DFT results

At the DFT-r2SCAN level, orthorhombic KAlSb4 (space group Pnma) shows a net magnetic moment μ of 0.00 μ_B/atom.
According to DFT-r2SCAN, the (011) surface of ZrVMo (space group Imma) has a work function of 2.99 eV.
According to DFT-r2SCAN, cubic Sr6MnO8 (space group Fm-3m) has an enthalpy of formation of -2.78 eV per atom.
At the r2SCAN+rVV10 level, orthorhombic KMg5Pt2 (space group Immm) shows an enthalpy of formation of -0.42 eV per atom.